Computed values

Hg<sub>3</sub>S<sub>2</sub>Te in P3m1 | r2SCAN meta-GGA | bulk modulus K 49 GPa
PbSe<sub>2</sub>O<sub>5</sub> in P2<sub>1</sub>/c | DFT (PBE) | harmonic average of the effective mass of holes over crystal directions 1.502 mₑ
HfTa<sub>3</sub>C<sub>4</sub> in C2/m, biaxial ε<sub>∥</sub> = -1%, (100) plane | r2SCAN meta-GGA | density of states N(E) averaged over approximately E<sub>F</sub> ± 0.2 eV 0.267 states/eV per atom | energy relative to the unstrained structure 4.769 meV per atom | mean in-plane normal stress in the tension-positive convention -6.749 GPa
TiMo2Si6 in C222 | DFT-LDA | density of states N(E) averaged over approximately E<sub>F</sub> ± 0.2 eV 0.370 states/eV per atom
Sn<sub>2</sub>ZrS<sub>6</sub> in P-3m1, lattice fixed to that of Sn<sub>2</sub>PtS<sub>6</sub> | PBE+D3(BJ) (remark: doubtful) | static ε<sub>r</sub> 23
K<sub>4</sub>ZnP<sub>2</sub> in C222<sub>1</sub>, biaxial ε<sub>∥</sub> = +4.5%, (001) plane | DFT-LDA (remark: doubtful) | harmonic average of the effective mass of holes over crystal directions 1.426 mₑ
Co<sub>3</sub>NiSi<sub>4</sub> in R3, biaxial ε<sub>∥</sub> = +1%, (11-20) plane | DFT (PBEsol) | density of states N(E) averaged over approximately E<sub>F</sub> ± 0.2 eV 0.396 states/eV per atom | energy relative to the unstrained structure 2.691 meV per atom | mean in-plane normal stress in the tension-positive convention 4.109 GPa
wurtzite SnC | DFT (PBE) | harmonic average of the effective mass of holes over crystal directions 0.213 mₑ
NdLaI<sub>4</sub>, two-dimensional (2D) nanosheet | HSEsol | calculated band gap 0.0 eV
WO<sub>3</sub> in P4/nmm, ε_[110] = +1%, uniaxial | DFT (PBEsol) (remark: without LO-TO splitting) | top zone-centre optical mode 1016 1/cm
Hf<sub>5</sub>SiN<sub>8</sub> in F-43m | HSE06@PBE | calculated smallest direct gap 2.280 eV
MnCoPd<sub>3</sub>Ni<sub>3</sub> in P-4m2 | MACE-MPA-0 (machine-learned potential) (remark: not the ground state) | polycrystalline shear modulus in the Voigt-Reuss-Hill approximation 74.01 GPa | Hill Young's modulus E<sub>H</sub> 193.8 GPa | elastic stiffness c11 226.9 GPa | elastic stiffness c12 149.4 GPa | elastic stiffness c13 134.1 GPa | elastic stiffness c33 237.5 GPa
wurtzite BeO in P6<sub>3</sub>mc | DFT (PBE) | lattice parameter a 2.713 Å | cell length c 4.407 Å | crystallographic density D<sub>x</sub> 2.956 g/cm^3 | mean nearest-neighbour distance 1.657 Å; vs experiment: a = 2.698 Å, density = 3.02 g/cm³ (theoretical density)
PF<sub>4</sub>Cl in P4/nmm | PET-MAD-S 1.6 (machine-learned potential) | elastic stiffness c11 26.25 GPa | elastic stiffness c12 24.31 GPa | elastic stiffness c13 6.82 GPa | elastic stiffness c33 20.79 GPa | elastic stiffness c44 -1.22 GPa
Ga<sub>2</sub>AlP<sub>3</sub> in I-4m2, under an applied pressure of 4 GPa | GFN1-xTB (tight binding) | volume per atom 21 A^3/atom
Mn<sub>2</sub>Fe<sub>2</sub>N in Cmmm | MACE-MPA-0 (machine-learned potential) (remark: without LO-TO splitting) | top zone-centre optical mode 513 1/cm